- Li4S3O [No. 156]: GGA-PBE electron band mass 0.57 m0
- antimony telluride [No. 166], ultrathin sheet, 1 ML: revPBE+D3 electron band mass 0.10 m0